Computed values

With harmonic transition-state theory on r²SCAN+rVV10//rev-vdW-DF2, we obtain for the reaction Rh(cod)(Cp)* + H* → Rh(cod)* + CpH* on Rh(211) precovered with 11.2 H per nm² (1.78 nm² cell, cod: 1,5-cyclooctadiene) (remark: the same calculation in rev-vdW-DF2 missed its lab check on clean surfaces' barriers; an adsorbate's ring lies on the surface, and has nearly left its metal; the barrier may be too high, as the path starts above the reactants' lowest state; the barrier may be too low, as DFT didn't follow the whole path; DFT didn't follow the whole path; the slab's lower magnetic state isn't used; may be too fast, as any rise to the separated fragments isn't counted) a log10 of the forward rate constant in s⁻¹ (200 °C, per site at unit coverages) of -1.9, a log10 of the forward rate constant in s⁻¹ (300 °C, per site at unit coverages) of 0.6 and a log10 of the forward rate constant in s⁻¹ (400 °C, per site at unit coverages) of 2.4. Calculations on breakdown of IrCl(CO)$_{3}$* into IrCl(CO)$_{2}$* and CO* on an Ir(111) surface carrying a preadsorbed B layer of 21.3 atoms per nm² (surface cell area 1.03 nm²) with harmonic transition-state theory on rev-vdW-DF2 (remark: this method missed its lab check on clean surfaces' barriers; the surface itself rearranges; an adsorbed state may be short-lived; the barrier may be too high, as the path starts above the reactants' lowest state; the search may have missed a lower arrangement of the layer; may be too fast, as any rise to the separated fragments isn't counted) yield a log10 of the forward rate constant in s⁻¹ (200 °C) of 4.5, a log10 of the forward rate constant in s⁻¹ (300 °C) of 6.5 and a log10 of the forward rate constant in s⁻¹ (400 °C) of 7.9.